Q: What does r2SCAN+rVV10 give for CsHSe in Pm?
A: The energy of formation is -0.87 eV per atom.
Experiment gives CsHSe (Pm-3m) a formation enthalpy of -36.7 kcal/mol (298 K).